DFT results

| Compound | Symmetry | Theory | Result |
|---|---|---|---|
| hexagonal ordered Ba$_{0.25}$Sr$_{0.25}$Ca$_{0.5}$Te | P6$_{3}$/mmc, hexagonal | r2SCAN with spin-orbit coupling | VB-edge spin splitting Δ$_{v}$ from r2SCAN 0.000 meV; Rashba spin-orbit coupling strength at the top of the valence band in r2SCAN 0.00 eV Å; r2SCAN spin splitting at the conduction band minimum 0.000 meV; Rashba parameter at the conduction band minimum (r2SCAN) 0.00 eV Å; valley splitting at the valence band maximum (r2SCAN) 0.000 meV |
| trigonal Rb$_{2}$TlIBr$_{2}$ | P-3m1, trigonal | r2SCAN with spin-orbit coupling | VB-edge spin splitting Δ$_{v}$ from r2SCAN 0.000 meV; Rashba spin-orbit coupling strength at the top of the valence band in r2SCAN 0.00 eV Å; r2SCAN spin splitting at the conduction band minimum 0.000 meV; Rashba parameter at the conduction band minimum (r2SCAN) 0.00 eV Å; valley splitting at the valence band maximum (r2SCAN) 0.000 meV |
| orthorhombic PbSnI$_{4}$ | Pmm2, orthorhombic | r2SCAN with spin-orbit coupling | VB-edge spin splitting Δ$_{v}$ from r2SCAN 69 meV; r2SCAN spin splitting at the conduction band minimum 1 meV; Rashba parameter at the conduction band minimum (r2SCAN) 0.14 eV Å; single-axis share of the spin texture at the conduction band minimum in r²SCAN 79 %; r²SCAN-calculated overall uniaxial share of spin polarisation at the conduction band edge 79 % |
| CsKSnClF3 | Pnma | r2SCAN with spin-orbit coupling | VB-edge spin splitting Δ$_{v}$ from r2SCAN 0.000 meV; Rashba spin-orbit coupling strength at the top of the valence band in r2SCAN 0.00 eV Å; r2SCAN spin splitting at the conduction band minimum 0.000 meV; Rashba parameter at the conduction band minimum (r2SCAN) 0.00 eV Å; valley splitting at the valence band maximum (r2SCAN) 0.000 meV |
| orthorhombic BaIn$_{2}$Te$_{4}$ | Cccm, orthorhombic | r2SCAN with spin-orbit coupling | VB-edge spin splitting Δ$_{v}$ from r2SCAN 0.000 meV; Rashba spin-orbit coupling strength at the top of the valence band in r2SCAN 0.00 eV Å; r2SCAN spin splitting at the conduction band minimum 0.000 meV; Rashba parameter at the conduction band minimum (r2SCAN) 0.00 eV Å; valley splitting at the valence band maximum (r2SCAN) 0.000 meV |
| Zn2Sb3I | C2/c | r2SCAN with spin-orbit coupling | VB-edge spin splitting Δ$_{v}$ from r2SCAN 0.000 meV; Rashba spin-orbit coupling strength at the top of the valence band in r2SCAN 0.00 eV Å; r2SCAN spin splitting at the conduction band minimum 0.000 meV; Rashba parameter at the conduction band minimum (r2SCAN) 0.00 eV Å; valley splitting at the valence band maximum (r2SCAN) 0.000 meV |
| rhombohedral (H$_{3}$O)Ge$_{2}$HBr$_{2}$ | R3m, rhombohedral | r2SCAN with spin-orbit coupling | VB-edge spin splitting Δ$_{v}$ from r2SCAN 0.000 meV; Rashba spin-orbit coupling strength at the top of the valence band in r2SCAN 0.00 eV Å; r2SCAN spin splitting at the conduction band minimum 0.000 meV; Rashba parameter at the conduction band minimum (r2SCAN) 0.13 eV Å; single-axis share of the spin texture at the conduction band minimum in r²SCAN 50 % |
| rhombohedral AgMgF$_{3}$ | R-3, rhombohedral | r2SCAN with spin-orbit coupling | VB-edge spin splitting Δ$_{v}$ from r2SCAN 0.000 meV; Rashba spin-orbit coupling strength at the top of the valence band in r2SCAN 0.00 eV Å; r2SCAN spin splitting at the conduction band minimum 0.000 meV; Rashba parameter at the conduction band minimum (r2SCAN) 0.00 eV Å; valley splitting at the valence band maximum (r2SCAN) 0.000 meV |
| K2CaGeCl6 | Fm-3m | r2SCAN with spin-orbit coupling | VB-edge spin splitting Δ$_{v}$ from r2SCAN 0.000 meV; Rashba spin-orbit coupling strength at the top of the valence band in r2SCAN 0.00 eV Å; r2SCAN spin splitting at the conduction band minimum 0.000 meV; Rashba parameter at the conduction band minimum (r2SCAN) 0.00 eV Å; valley splitting at the valence band maximum (r2SCAN) 0.000 meV |
| TlCuThTe3 | Cmcm | r2SCAN with spin-orbit coupling | VB-edge spin splitting Δ$_{v}$ from r2SCAN 0.000 meV; Rashba spin-orbit coupling strength at the top of the valence band in r2SCAN 0.00 eV Å; r2SCAN spin splitting at the conduction band minimum 0.000 meV; Rashba parameter at the conduction band minimum (r2SCAN) 0.00 eV Å; valley splitting at the valence band maximum (r2SCAN) 0.000 meV |
| γ-SnF$_{2}$ | P4$_{1}$2$_{1}$2, tetragonal | r2SCAN with spin-orbit coupling | VB-edge spin splitting Δ$_{v}$ from r2SCAN 0.000 meV; Rashba spin-orbit coupling strength at the top of the valence band in r2SCAN 0.01 eV Å; r2SCAN spin splitting at the conduction band minimum 0.000 meV; valley splitting at the valence band maximum (r2SCAN) 0.000 meV |
| trigonal InTeI | P3m1, trigonal | r2SCAN with spin-orbit coupling | VB-edge spin splitting Δ$_{v}$ from r2SCAN 0.000 meV; Rashba spin-orbit coupling strength at the top of the valence band in r2SCAN 0.01 eV Å; r2SCAN spin splitting at the conduction band minimum 51 meV; Rashba parameter at the conduction band minimum (r2SCAN) 1.15 eV Å; single-axis share of the spin texture at the conduction band minimum in r²SCAN 50 % |
| CsPbF3 | R3c | r2SCAN with spin-orbit coupling | VB-edge spin splitting Δ$_{v}$ from r2SCAN 31 meV; Rashba spin-orbit coupling strength at the top of the valence band in r2SCAN 0.41 eV Å; uniaxial share of the spin texture around the valence band maximum, calculated with r2SCAN 50 %; overall weight of one spin axis in the VB-edge spin texture with the r2SCAN meta-GGA 50 %; r2SCAN spin splitting at the conduction band minimum 324 meV |
| monoclinic YSbO$_{2}$I$_{2}$ | Cm, monoclinic | r2SCAN with spin-orbit coupling | VB-edge spin splitting Δ$_{v}$ from r2SCAN 183 meV; r2SCAN spin splitting at the conduction band minimum 17 meV; Rashba parameter at the conduction band minimum (r2SCAN) 0.48 eV Å; single-axis share of the spin texture at the conduction band minimum in r²SCAN 54 %; valley splitting at the valence band maximum (r2SCAN) 183 meV |
| trigonal ZnPtTeO$_{6}$ | P321, trigonal | r2SCAN with spin-orbit coupling | VB-edge spin splitting Δ$_{v}$ from r2SCAN 10 meV; r2SCAN spin splitting at the conduction band minimum 10 meV; Rashba parameter at the conduction band minimum (r2SCAN) 0.16 eV Å; single-axis share of the spin texture at the conduction band minimum in r²SCAN 44 %; r²SCAN-calculated overall uniaxial share of spin polarisation at the conduction band edge 44 % |
| rhombohedral RbPd$_{2}$Se$_{3}$ | R-3m, rhombohedral | r2SCAN with spin-orbit coupling | VB-edge spin splitting Δ$_{v}$ from r2SCAN 0.000 meV; Rashba spin-orbit coupling strength at the top of the valence band in r2SCAN 0.00 eV Å; r2SCAN spin splitting at the conduction band minimum 0.000 meV; Rashba parameter at the conduction band minimum (r2SCAN) 0.00 eV Å; valley splitting at the valence band maximum (r2SCAN) 0.000 meV |
| orthorhombic CdAs$_{2}$ | Pna2$_{1}$, orthorhombic | r2SCAN with spin-orbit coupling | VB-edge spin splitting Δ$_{v}$ from r2SCAN 1 meV; r2SCAN spin splitting at the conduction band minimum 1 meV; valley splitting at the valence band maximum (r2SCAN) 1 meV |
| CdTc2O7S | P3m1 | r2SCAN with spin-orbit coupling | VB-edge spin splitting Δ$_{v}$ from r2SCAN 0.000 meV; Rashba spin-orbit coupling strength at the top of the valence band in r2SCAN 0.00 eV Å; r2SCAN spin splitting at the conduction band minimum 0.000 meV; Rashba parameter at the conduction band minimum (r2SCAN) 0.03 eV Å; valley splitting at the valence band maximum (r2SCAN) 0.000 meV |
| orthorhombic CdIBr | Pmc2$_{1}$, orthorhombic | r2SCAN with spin-orbit coupling | VB-edge spin splitting Δ$_{v}$ from r2SCAN 38 meV; Rashba spin-orbit coupling strength at the top of the valence band in r2SCAN 0.38 eV Å; uniaxial share of the spin texture around the valence band maximum, calculated with r2SCAN 52 %; overall weight of one spin axis in the VB-edge spin texture with the r2SCAN meta-GGA 52 %; r2SCAN spin splitting at the conduction band minimum 12 meV |